First-principles data

optB86b-vdW run on ordered Ti₀.₂₅Hf₀.₇₅B [Pmm2, no. 25] finished: calculated band gap = 0.0 eV
PET-OMAD-S (machine-learned potential) run on Cd₂Zn₄S₅Se [R3m, no. 160] finished: volume = 22 Å³/atom
PBEsol run on Ti₅Cu₃ [Im3̄m, no. 229] (remark: without LO-TO splitting) finished: top optical phonon = 237 cm-1
r2SCAN+SOC run on Ge2Si [I4/mcm] finished: calculated band gap = 0.0 eV